DFT results

According to MACE-MPA-0 (machine-learned potential), BaCaRu2O6 (Fm-3m) (remark: doubtful: the cell and its end members may not have kept one structure) has an enthalpy of mixing ΔH_mix from the Pm-3m end members BaRuO3 and CaRuO3 of 10.24 meV per atom.